Computed values

B for Si in the film (site 9, with 6 Ti and 2 Si as neighbours) at a contact of amorphous Ti0.50Si0.50 on Si, sample 8
functional: r²SCAN (VASP, relaxed)
dopant segregation energy referenced to the bulk: -1.03 eV
ΔΦ$_{Bn}$: 0.0946 eV
volume increase due to the dopant: -2.61 Å^3

sample 2 of the P-doped a-Ni$_{0.50}$Si$_{0.50}$/Si contact (dopant on Si site 4 of the film, coordination shell of 6 Ni)
functional: HSE06 + SOC
dopant segregation energy referenced to the bulk: -0.344 eV
ΔΦ$_{Bn}$: -0.0388 eV

Se_Si in the film at the a-Ti$_{0.50}$Si$_{0.50}$/Si interface (sample 24, site 12, neighbors: 5 Ti, 3 Si)
functional: PET-MAD (a learned potential, unrelaxed)
dopant segregation energy referenced to the bulk: -0.649 eV

B for Si in the film (site 2, with 2 Ti, 3 Ge and 1 Si as neighbours) at a contact of amorphous Ti0.33(Si,Ge)0.67 on Si0.5Ge0.5, sample 3
functional: PET-MAD (a learned potential, unrelaxed)
dopant segregation energy referenced to the bulk: -0.304 eV

sample 16 of the a-Ti$_{0.50}$(Si,Ge)0.50/Si$_{0.5}$Ge$_{0.5}$ contact stack with As in place of Ge in the film (site 1, coordination shell of 3 Ti, 1 Ge and 1 Si)
functional: r²SCAN (VASP, relaxed)
dopant segregation energy referenced to the bulk: -1.42 eV
ΔΦ$_{Bn}$: 0.0024 eV
volume increase due to the dopant: 0.680 Å^3

S for Ge in plane 1 (site 4, with 2 Ti, 2 Ge and 1 Si as neighbours) at a contact of amorphous Ti0.50(Si,Ge)0.50 on Si0.5Ge0.5, sample 19
functional: r²SCAN (VASP, relaxed)
dopant segregation energy referenced to the bulk: -2.13 eV
ΔΦ$_{Bn}$: -0.361 eV
volume increase due to the dopant: -2.26 Å^3

Ga dopant occupying Si site 1 in layer 2 of an amorphous Ti$_{0.62}$(Si,Ge)0.38 contact to Si$_{0.5}$Ge$_{0.5}$ (1 Ge and 3 Si nearest neighbors, sample 3)
functional: r²SCAN (VASP, relaxed, force limit: 0.01)
dopant segregation energy referenced to the bulk: -0.302 eV
ΔΦ$_{Bn}$: 0.107 eV
volume increase due to the dopant: 0.534 Å^3

Al for Si in the film (site 3, with 5 Ti and 2 Si as neighbours) at a contact of amorphous Ti0.33Si0.67 on Si, sample 1
functional: r²SCAN (VASP, relaxed, force limit: 0.01)
dopant segregation energy referenced to the bulk: -1.15 eV
ΔΦ$_{Bn}$: -0.0196 eV
volume increase due to the dopant: -0.369 Å^3

P for Si in the film (site 3, with 3 Ti, 1 Ge and 2 Si as neighbours) at a contact of amorphous Ti0.50(Si,Ge)0.50 on Si0.5Ge0.5, sample 17
functional: PET-MAD (a learned potential, unrelaxed)
dopant segregation energy referenced to the bulk: -0.433 eV

Ga-on-Si defect in atomic layer 4 (site 4, next to 4 Si atoms) of the Si/amorphous Ti$_{0.33}$Si$_{0.67}$ junction, sample 1
functional: HSE06 + SOC
dopant segregation energy referenced to the bulk: -0.498 eV
ΔΦ$_{Bn}$: 0.752 eV

B for Si in plane 4 (site 1, with 4 Si as neighbours) at a contact of amorphous Co0.50Si0.50 on Si, sample 3
functional: r²SCAN (our DFT code, on VASP's structure, k points: 6)
dopant segregation energy referenced to the bulk: -0.257 eV
ΔΦ$_{Bn}$: 0.679 eV

In for Si in plane 1 (site 1, with 4 Si as neighbours) at a contact of amorphous Ti0.50Si0.50 on Si, wide sample 4
functional: PET-MAD (a learned potential, unrelaxed)
dopant segregation energy referenced to the bulk: -0.781 eV

sulfur substituted for silicon at site 1 (next to 3 Ti and 3 Si) in atomic layer 1 of wide sample 3 of an amorphous Ti$_{0.50}$Si$_{0.50}$ contact on silicon
functional: PET-MAD (a learned potential, unrelaxed)
dopant segregation energy referenced to the bulk: -0.782 eV

Sn_Si in the film at the a-Ti$_{0.62}$Si$_{0.38}$/Si interface (sample 2, site 8, neighbors: 8 Ti, 1 Si)
functional: r²SCAN (VASP, relaxed, force limit: 0.01, spin orbit: False)
dopant segregation energy referenced to the bulk: 0.788 eV
ΔΦ$_{Bn}$: 0.0391 eV
volume increase due to the dopant: 4.48 Å^3

sample 1 of the a-Ti$_{0.50}$(Si,Ge)0.50/Si$_{0.5}$Ge$_{0.5}$ contact stack with Se in place of Ge in the film (site 3, coordination shell of 3 Ti, 1 Ge and 2 Si)
functional: PET-MAD (a learned potential, unrelaxed)
dopant segregation energy referenced to the bulk: -1.44 eV

As-for-Si substitution in layer 2 of a-Ti$_{0.50}$Si$_{0.50}$/Si interface sample 26 (site 2, NN: 1 Ti + 4 Si)
functional: PET-MAD (a learned potential, unrelaxed)
dopant segregation energy referenced to the bulk: 0.134 eV

As-on-Si defect in atomic layer 2 (site 3, next to 4 Si atoms) of the Si/amorphous Ni$_{0.50}$Si$_{0.50}$ junction, sample 4
functional: PET-MAD (a learned potential, unrelaxed)
dopant segregation energy referenced to the bulk: -0.281 eV

wide sample 6 of the Si$_{0.5}$Ge$_{0.5}$/amorphous Ti$_{0.50}$(Si,Ge)0.50 junction with Ge replaced by Sb at site 6 of atomic plane 1 (neighbour shell of 1 Ti, 1 Ge and 2 Si)
functional: PET-MAD (a learned potential, unrelaxed)
dopant segregation energy referenced to the bulk: -0.931 eV

C-for-Si substitution in layer 1 of a-Ti$_{0.50}$Si$_{0.50}$/Si interface sample 3 (site 3, NN: 4 Ti + 3 Si)
functional: r²SCAN (VASP, relaxed)
dopant segregation energy referenced to the bulk: -0.159 eV
ΔΦ$_{Bn}$: 0.132 eV
volume increase due to the dopant: -14.7 Å^3

Sb for Si in plane 5 (site 1, with 4 Si as neighbours) at a contact of amorphous Zr0.50Si0.50 on Si, sample 2
functional: r²SCAN (our DFT code, unrelaxed, spin orbit: False)
dopant segregation energy referenced to the bulk: -0.15 eV
ΔΦ$_{Bn}$: -0.890 eV

P for Si in plane 4 (site 1, with 4 Si as neighbours) at a contact of amorphous Ti0.33Si0.67 on Si, sample 3
functional: PET-MAD (a learned potential, unrelaxed)
dopant segregation energy referenced to the bulk: -0.137 eV

Sb for Si in plane 3 (site 2, with 4 Si as neighbours) at a contact of amorphous Ti0.62Si0.38 on Si, sample 2
functional: r²SCAN (VASP, relaxed)
dopant segregation energy referenced to the bulk: -0.541 eV
ΔΦ$_{Bn}$: -0.296 eV
volume increase due to the dopant: 3.10 Å^3

wide sample 3 of the contact of amorphous Ti$_{0.50}$(Si,Ge)0.50 on Si$_{0.5}$Ge$_{0.5}$ with Ge replaced by Sn at plane 4, site 5 (1 Ge and 3 Si neighbours)
functional: HSE06 + SOC
dopant segregation energy referenced to the bulk: 0.0422 eV
ΔΦ$_{Bn}$: -0.0109 eV

Sb for Ge in plane 4 (site 1, with 4 Ge as neighbours) at a contact of amorphous Ti0.50Ge0.50 on Ge, sample 2
functional: r²SCAN (VASP, relaxed)
dopant segregation energy referenced to the bulk: -0.375 eV
ΔΦ$_{Bn}$: -0.600 eV
volume increase due to the dopant: 9.91 Å^3